DFT results

At the HSE06 on r2SCAN geometries level, an O atom (bonded to 1 In and 2 Ga; 3.63 Å from the defect) at an O vacancy holding two H (charge 0; as two H on metals; the missing O was bonded to 2 In, 1 Ga and 1 Zn; nearest metals Ga at 1.7 Å, Zn at 2.1 Å, In at 2.5 Å, In at 2.8 Å and Ga at 2.9 Å) in a-InGaZnO₄ (low density, 5.53 g/cc) (remark: such values missed their lab check; a learned potential made the glass) shows a ¹⁷O quadrupole coupling constant (C_Q) of 5.73 MHz.